## K2TlBiI4Br2 (space group P1)
DFT-PBEsol results
static relative permittivity: 12.8

## Ba2BiSbO6 (space group C2/m)
DFT-r2SCAN results
static relative permittivity: 29.9